Calculated properties

- monoclinic In3NAsSb (Cm), V_In (q = 0) (site 2 of 3), calculated in a cell of 36 atoms: DFT (PBEsol) density of states within about 0.4 eV of the Fermi level 0.170 states/eV per atom
- orthorhombic TiWHf2O8(100) (Cmm2), 10.0-Å-thick slab: HISS magnetic moment 0.17 μB/atom
- tetragonal Li2AgNaRb4Te4 (I-42m): DFT (PBEsol) formation energy -0.92 eV/atom
- D019 InNi3: DFT (PBEsol) (remark: doubtful: two programs disagree under PBEsol) reflectance at 589 nm 60.95 %, extinction coefficient at 589 nm 3.511
- Rh3Te8 (R-3), I substituting for Te (4-fold site), 1 in 24: PET-OMat-S (machine-learned potential) substitution energy 0.78 eV
- tetragonal La2MgCa (P4mm): DFT-LDA (remark: doubtful: it includes the strain energy of another functional's geometry) formation energy -0.02 eV/atom
- tetragonal GaCuPt2(100) (I4/mmm), 4.0-Å-thick slab: r2SCAN+SOC surface energy 1.82 J/m2
- orthorhombic WMnGa2O8 (Cmmm): r2SCAN+rVV10 largest spin moment on one atom 2.601 μB
- tetragonal PdRb2H4 (I4/mmm): HSE06 hybrid DFT bulk modulus 14 GPa
- monoclinic In2TlRbI4 (P2/m), V_I (q = 0) (next to 3 In, 1 Rb and 2 Tl), calculated in a cell of 32 atoms: DFT (PBEsol) (remark: doubtful: the moment doesn't fit the electron count, so bands are partly filled on this k-mesh) net spin moment of the cell 0.676 μB, largest spin moment on one atom 0.100 μB
- tetragonal HgCd2S2Te (I-4m2): Stillinger-Weber (force field) volume 27.7 Å³/atom
- hexagonal Ga2S3, I_S (site 3 of 3), 1/18 substitution: r2SCAN+rVV10 substitution energy 1.83 eV